{"compound": "SrCd2As2", "space_group": "P-3m1", "system": "(0001) surface, 14.7 Å film", "method": "HSEsol", "conduction band minimum below the vacuum level [eV]": 3.6}
{"compound": "zinc-blende ScN", "space_group": "F-43m, #216", "system": "Mg at the Sc position, 12.5% Mg doping", "method": "DFT-PBEsol", "M_tot per cell [Bohr magnetons]": 0.999, "largest atomic spin magnetic moment [Bohr magnetons]": 0.127}
{"compound": "Ag3Al4", "space_group": "I4/mmm", "system": "Au substituting for Ag (next to 12 Ag), 6.67% Au", "method": "DFT-PBEsol", "DOS within ~0.4 eV of E_F [states/eV per atom]": 0.304}
{"compound": "TaC", "space_group": "F-43m", "system": "(110) surface, 6.8 Å film", "method": "r2SCAN+SOC", "conduction band minimum below the vacuum level [eV]": 4.1}
{"compound": "FeSb2", "space_group": "Pnnm", "system": "(110) surface, 8.6 Å film", "method": "DFT-PBEsol", "remark": "doubtful", "γ_surf [J/m^2]": 1.2}
{"compound": "Ag3Cr3SeS2Te3", "space_group": "Cm, #8", "method": "DFT-PBEsol", "net spin moment [μ_B/atom]": 0.8}
{"compound": "ZrTiSi4", "space_group": "Pmmn", "system": "(010) surface, 3.6 Å film", "method": "PET-OMat-S (machine-learned potential)", "γ_surf [J/m^2]": 1.5}
{"compound": "Hf2ZrWO8", "space_group": "P-4m2, #115", "method": "DFT (LDA)", "average volume per atom [Å3/atom]": 10}